First-principles data

At the HSE06 level, the (100) surface of Fe1 La1 Si2 in Cmcm (8.2 Å thick) shows a WF of 3.48 eV.
At the HSE06 level, Al4 In3 Mg1 Sr2 in P-4m2 shows an electronic density of states near the Fermi level (within about 0.4 eV) of 0.224 states/eV per atom.
At the r2SCAN level, Hg incorporated on the Zn sublattice in Au2 Ba3 P4 Zn2 in P-3m1 (1 of 8 replaced) shows a substitutional energy of 0.68 eV.
According to PBEsol, the (100) surface of TiSi (titanium monosilicide) in Cmmm (5.4 Å thick) has an electronic density of states near the Fermi level (within about 0.2 eV) of 0.881 states/eV per atom.